(C5H5)Hf[N(CH3)2]3 adsorbed on a bare Ir(111) slab, 0.98 intact molecules per nm²; r²SCAN+rVV10 (remark: partly dissociated, with a bond stretched by over 18%); shortest Hf_ads–Ir_surf bond distance 2.60 Å; shortest C_ads–Ir_surf bond distance 2.10 Å; maximum adsorption-induced Hf–C bond length change 2.332 Å; maximum adsorption-induced Hf–N bond length change 0.256 Å; largest change in C–C bond distance upon adsorption 0.095 Å